DFT results

According to HSE06 (partly with r2SCAN force constants) + T-matrix and Boltzmann transport, W incorporated on the C sublattice in 4H-SiC [P6_3mc] (4H polytype, hexagonal (h) C site, neutral, W relaxed off the site, like an interstitial beside a vacancy, 1e20 defects/cm³) (remark: the same calculation in r2SCAN missed its lab check; from a small supercell, whose images affect the defect strongly) has a κ_lat perpendicular to c at 300 K of 107 W/mK and a lattice contribution to the thermal conductivity in the c direction at 300 K of 99.9 W/mK.